Simulation summary

- Hf2Ti6N8Te in P-4m2: r²SCAN theoretical band gap 0.00 eV
- LaIr2Ga2 in P4/nmm, (1 1 2) surface plane: r²SCAN E_surf 1.35 J/m2
- LuZr3N4 in Pm-3m, (100) surface: LDA E_surf 1.69 J/m2
- NaLa2CoZnB in P4/nmm: r2SCAN+rVV10 E_f -0.26 eV per atom
- cubic pyrochlore Cd2Nb2O7: r²SCAN bulk modulus B0 165 GPa
- FeWN2 in P63/mmc: r²SCAN ρ 11.35 g/cc, energy relative to competing phases 78 meV atom⁻¹, density of states at the Fermi level 0.22 per eV per atom
- NbSiSb in P4/nmm, (100) surface, slab: large: RPBE RPBE ΔE_ads(*O) -0.91 eV
- Cs3Y6Sb2AsTe6 in P-31m: HSE theoretical band gap 0.82 eV
- FeSe in I-4m2: HSE theoretical minimum direct band gap 2.86 eV
- MnAu3Pb2Sn2 in P-3m1: r²SCAN net spin moment 0.50 Bohr magnetons per atom
- alpha-SrAl2O4, (0 0 1) surface plane: r2SCAN+rVV10 E_surf 1.44 J/m2
- Y2O(O2)2 in P1: r2SCAN+rVV10 E_f -2.64 eV per atom
- CoB in I41/amd, H_i: r²SCAN binding energy of a single interstitial H atom -0.95 eV, volume change on inserting one H atom 2.1 Å3, change in the cell's net magnetic moment due to a single hydrogen interstitial -0.43 μ_B
- Cd4Si2O7F2 in P21/c: HSE E_f -2.10 eV per atom
- HfZrAgH3 in P4/nmm: r²SCAN ρ 9.27 g/cc, energy relative to competing phases 38 meV atom⁻¹, atomization energy per atom 4.09 eV per atom, density of states at the Fermi level 0.29 per eV per atom
- MgPdTeO6 in P312: r2SCANh theoretical minimum direct band gap 3.13 eV, ρ 5.89 g/cc, energy relative to competing phases -6 meV atom⁻¹
- Mg2Ti3Se8 in P213: r2SCAN+rVV10 E_f -1.29 eV per atom
- Ti4Au2SiC2 in P63/mmc: r²SCAN cell volume per atom 13.9 Å³ per atom
- Ni2Al2Si in P-3m1, (01-12) surface, no spin: r²SCAN work function 4.87 eV
- Zr7AgGa2 in P4/mmm: r²SCAN E_f -0.30 eV per atom
- Ba7ZnNb16O48 in Pm: r2SCANh net spin moment 0.00 Bohr magnetons per atom
- Lu15TaW7TcO48 in P1: r²SCAN E_f -3.22 eV per atom
- Ga2Mo3O12 in P21/c: r2SCAN+U shear modulus G 32 GPa, elastic modulus (E) 69 GPa
- Ti3Ta18Nb3Hg5Cd in Cmm2, (001) surface: RPBE (remark: on the Hg2Cd side of (001), O next to Cd, H to Nb) DFT-RPBE energy of side-by-side H2O dissociation products 0.26 eV
- GdBO3 in Pnma, (0 1 1) surface plane, against: SiC: r²SCAN (remark: about 1.0 eV more on a face of like energy; the crystal distorts in a learned potential) semi-local DFT ionization potential (IP) 5.97 eV, electron affinity Eea calculated with a semilocal XC functional 1.62 eV
- Ni9Si2As in P4/mmm: r²SCAN shear modulus G 105 GPa, elastic modulus (E) 274 GPa
- Mn3Pd5CuPb in P4/mmm, (001) surface: RPBE RPBE ΔE_ads(*H) -0.08 eV
- AgCuAl2S4 in I-4: DD-r2SCANH with spin-orbit coupling DD-r2SCANH minimum direct gap minus fundamental gap 0.00 eV
- Mg2RuBr6 in P-31m: HSE theoretical minimum direct band gap 3.37 eV, theoretical Eg (with SOC) 3.33 eV
- Ca3V2O8 in C2/m: r2SCAN+U net spin moment 0.00 Bohr magnetons per atom
- Mn3MoN4 in P-43m: r²SCAN E_f -0.59 eV per atom
- NaMn2FeO6 in C2/m: r2SCAN+U shear modulus G 41 GPa, elastic modulus (E) 102 GPa